First-principles data

At the r2SCAN+rVV10//rev-vdW-DF2 level, CH$_3$C(O)CHC(CH$_2$)O_ads on nickel (111) (remark: the same calculation in rev-vdW-DF2 missed its lab check) shows a formation energy (against CH4(g), H2O(g) and H2(g)) of 4.86 eV.
At the r²SCAN level, Al on Y's site in cubic Y2O3 in Ia-3 (charge 0, on the Y site with 6 O at 2.25 to 2.33 Å, atom: O with 3 Y at 2.15 to 2.18 Å, 2.8 Å from the defect) shows a Bader charge of O (ground state) of -1.44 e and a change in the Bader charge of O (from the perfect crystal) of 0.03 e.
According to LDA on r2SCAN+rVV10 geometries, a wurtzite Al$_{0.67}$Sc$_{0.33}$N(0001) film sandwiched between two Al(111) electrodes under short-circuit boundary conditions (8 cation planes thick, ordered alloy with zigzag chains of the rarer cation, fcc Al strained to fit the film, abrupt single-domain model, with 1/3 N removed and 1/3 O added for each outermost cation at its top interface) (remark: not checked against measurements; an electrode reconstructed; a band edge may be pinned at the Fermi level; such voltages were far off in lab checks, mostly with the wrong sign) has a built-in voltage (top electron barrier minus bottom, at zero displacement field) of -0.34 V.
According to rev-vdW-DF2, CH$_3$CHCH on Al/Ir-terminated IrAl(110) has a net Bader charge on the adsorbate of -0.49 e, a work function change on adsorption (one adsorbate per 1.02 nm²) of -0.52 eV and a highest harmonic wavenumber of the adsorbate of 3015 cm-1.
According to r2SCAN ΔSCF on r2SCAN+rVV10 geometries, an S atom (in FS; bonded to F, and to Si of the surface) of reacted SF4 (split into FS (on Si) and 3 × F (on Si)) on bare Si(100), with buckled dimers (p(2×2)) (coverage 0.85 per nm²) (remark: not checked against measurements; other products may be lower; less sure, as electrons probably drifted into a level that the hole pulls down) has a core-level S 2p3/2 binding-energy shift (relative to S bonded to 4 F in gaseous SF4) of -9.29 eV and a final-state (screening) part of the S 2p3/2 shift (relative to S bonded to 4 F in gaseous SF4) of -3.59 eV.
According to non-spin-polarized r2SCAN+rVV10//rev-vdW-DF2 in VASP, the breakup of surface-bound CH$_3$CH into adsorbed CH$_3$ and CH fragments on the (210) face of HfSi (remark: the same calculation in rev-vdW-DF2 missed its lab check; these minima needn't be the lowest) has a forward barrier from the local minimum just before the transition state of 1.651 eV and a reverse barrier from the local minimum just after the transition state of 0.542 eV.
At the CCSD(T)//ωB97X-D3(BJ) level, the gas-phase dissociative ionization e⁻ + GaH3(SMe2) → GaH3 + Me2S⁺ + 2 e⁻ (remark: not checked against measurements) shows a thermochemical threshold energy at 0 K of 9.38 eV.
According to HSE06 on r2SCAN geometries, an O atom (bonded to 1 In and 2 Ga; 3.46 Å from the defect) at an O vacancy holding two H (charge +2; as one H on metal and a hydroxyl; the missing O was bonded to 1 Ga and 3 Zn; nearest metals Zn at 1.8 Å, Zn at 1.9 Å, Zn at 2.1 Å, Ga at 2.4 Å and In at 3.4 Å) in amorphous In-Ga-Zn oxide (In:Ga:Zn = 1:2:1) (remark: such values missed their lab check; a learned potential made the glass) has a quadrupole coupling C_Q of ¹⁷O of 3.58 MHz.
According to PBE0-D3(BJ)//ωB97X-D3(BJ), the gas-phase ion-pair formation e⁻ + TiF3 → TiF2⁺ + F⁻ + e⁻ (remark: not checked against measurements) has a thermochemical threshold energy at 0 K of 10.88 eV.
At the transition-state theory on r2SCAN+rVV10 level, the reaction C6H4N3* + H2 → benzotriazole + H* at a full inhibitor layer of benzotriazole (bound by benzotriazole + OH* → C6H4N3* + H2O; 3.6 per nm²) on a-Al$_2$O$_3$ (7.2 OH/nm²) (surface cell area 1.11 nm², p = 10 Pa) (remark: this method missed its lab check on layers' densities and losses; includes a surface proton's move; one patch of a glass that a learned potential made; other bonds change too; the slab has a lower form) shows a Arrhenius activation energy of the reaction from the adsorbed state (250 °C) of 1.54 eV, a log10 of the prefactor of the reaction from the adsorbed state in s⁻¹ (250 °C) of 10.8 and a log10 of the rate constant of the reaction from the adsorbed state in s⁻¹ (250 °C) of -4.0.
According to HSE, the bismuth–vacancy complex (BiGe–VGe) in diamond-cubic Ge (N↑ − N↓ equivalent to 1 μB at q = 0 and 2 μB at q = -1) (remark: the spin is unsure; depends on the cell's size; from an extrapolated curve; such barriers missed their lab check, and real ones can be far lower) has a classical capture barrier from the configuration-coordinate curves (electron capture at charge 0) of 2.08 eV.
According to transition-state theory on optB88-vdW//r2SCAN+rVV10, the reaction [C5H9O2]* + Mo(CO)6 → [C5H9O2]Mo(CO)5* + CO at a full inhibitor layer of pivalic acid (bound by tBuCOOH + NH2* → C5H9O2* + NH3; 3.4 per nm²) on amorphous Si$_3$N$_4$ surface with 4.3 NH$_2$ nm⁻² and 4.3 NH nm⁻² (surface cell area 1.16 nm², p = 10 Pa) (remark: not checked against measurements; from a constrained structure, not a true saddle; its edge-sharing tetrahedra may be unusually reactive; one patch of a glass that a learned potential made; the slab has a lower form; with estimated vibrations) has a Arrhenius activation energy of the reaction from the adsorbed state (250 °C) of 1.73 eV, a log10 of the rate constant of the reaction from the adsorbed state in s⁻¹ (250 °C) of -4.4, a log10 of the reverse rate constant in s⁻¹ (250 °C) of 12.5 and a log10 of the reaction probability per collision (250 °C) of -17.1.